First-principles data

Sr4Pd4Al (P42/n) by r²SCAN → electronic DOS at the Fermi energy 0.51 per eV per atom
Sc2RhPd5 (Pbam) by r²SCAN → electronic DOS at the Fermi energy 0.80 per eV per atom
TaPd2Au2 (C2/m) by r²SCAN → electronic DOS at the Fermi energy 0.31 per eV per atom
Mg2WCo5B2 (P4/mbm) by r²SCAN → electronic DOS at the Fermi energy 0.45 per eV per atom
Co2Pt (C2/m) by r²SCAN → electronic DOS at the Fermi energy 0.77 per eV per atom
AgGaAl (P3m1) by r²SCAN → electronic DOS at the Fermi energy 0.25 per eV per atom
Ba2MgZn4Ga3 (P-4m2) by r²SCAN → electronic DOS at the Fermi energy 0.44 per eV per atom
Zr4In3 (P6/mmm) by r²SCAN → electronic DOS at the Fermi energy 0.35 per eV per atom